| crystal | space group | system | functional | remark | result |
|---|---|---|---|---|---|
| W$_3$Nb$_3$C$_2$N$_4$ | Cm | +2.25% biaxial (001) strain at constant perpendicular cell length | DFT-r2SCAN | - | mean nearest-neighbour (NN) spacing 2.193 angstrom; shortest center-to-vertex distance in the N coordination polyhedron 2.186 angstrom; maximum distance from N to its first-shell neighbors 2.301 angstrom |
| Sc$_2$ZnO$_4$ | Fd-3m | ε$_{biax}$ = -2% in the (001) plane | B3LYP | - | calculated minimum direct energy gap 5.233 eV |
| TiHfPb$_2$O$_6$ | Pmm2 | - | DFT-r2SCAN | without LO-TO splitting | ω$_{max}$(Γ) 729 cm⁻¹ |
| Ca2PBr | P-6m2 | - | DFT-r2SCAN | - | average electron effective mass 0.32 m_0 |